DFT results

| compound | space group | method | remark | electron effective mass [m_e] |
|---|---|---|---|---|
| KNaZrCl6 | I-4, No. 82 | AM05 | doubtful | 2.56 |